DFT results

Calculations on ZrSc5Ru8In2 (P2/m) with HSE06 yield a formation energy of -0.63 eV atom⁻¹. With RPA@r2SCAN, we obtain for InSeCl (Pmmn) a formation energy of -0.91 eV atom⁻¹. With PBEsol, we obtain for ZrRuSi4C6 (Pmm2) a formation energy of 0.03 eV atom⁻¹. With TM, we obtain for BaSrAu2S2H2 (P4mm) (remark: doubtful: it includes the strain energy of another functional's geometry) a formation energy of -0.71 eV atom⁻¹.